Simulation summary

We ran r2SCAN on a (001)-oriented Zr$_6$NO$_2$ surface [Pnnm] (film thickness 19.4 Å) and found that its vacuum work function is 2.9 eV.
We ran r2SCAN on the (110) surface of Ti2Ag3 [P4/nmm] (7.1 Å film) and found that its vacuum work function is 4.3 eV.
When a (110) slab of YSc$_2$Cu intermetallic (≈8-Å-thick layer, indices in the ordered crystal's lattice basis) is calculated with HISS, the vacuum work function is 3.5 eV.
We ran rev-vdW-DF2 on a sheet of Zr3TiSe8 [R-3m] (2 layers) and found that its vacuum work function is 5.6 eV.
When a neutral Te vacancy ($\mathrm{V_{Te}}$) (next to 2 Ti and 1 Zr) in a sheet of Zr$_2$TiTe$_6$ (zirconium titanium telluride) (cell size N$_{atoms}$ = 27) is calculated with HSE06, the vacuum work function is 4.7 eV.
When a (110) film of Mg8La (about 14 Å thick ({100} on the underlying cubic axes), with Ca for the outermost Mg) is calculated with HSE03+SOC, the vacuum work function is 3.1 eV.
We ran HISS on a (001)-oriented PdGeBi surface [C2/m] (film thickness 15.0 Å) (remark: doubtful) and found that its vacuum work function is 4.3 eV.
We ran HSE06 on the (100) surface of Sr2Pt2In [C2/c] (19.9 Å film) and found that its vacuum work function is 2.9 eV.
When the (101) surface of RhPdBi$_4$ intermetallic [P4/mmm] (film thickness 7.7 Å) is calculated with r2SCAN, the vacuum work function is 4.2 eV.
We ran r2SCAN+SOC on the (100) surface of Hf2Mo3Si4 [P21/c] (12.5 Å film) and found that its vacuum work function is 4.6 eV.
When a two-dimensional crystal of PbSnSe$_2$ (lead tin selenide) [R3m] (thickness of 4 layers) is calculated with N12 (remark: doubtful), the vacuum work function is 5.1 eV.
We ran r2SCAN on the (100) surface of SrScSn intermetallic [P4/nmm] (film thickness 4.8 Å) and found that its vacuum work function is 2.7 eV.
We ran r2SCAN+D4+SOC on a sheet of InBi2Se4 [R-3m] (2 layers) and found that its vacuum work function is 4.7 eV.
When a (110) film of Au4Si (about 8 Å thick, with Cd for the outermost Au) is calculated with PBEsol, the vacuum work function is 3.8 eV.
We ran MS0 on the (100) surface of In4AlP4Sb [I-4m2] (6.3 Å film) (remark: doubtful) and found that its vacuum work function is 4.7 eV.
We ran PBEsol on the (100) surface of Zr4NiGe [I422] (6.5 Å film) and found that its vacuum work function is 3.2 eV.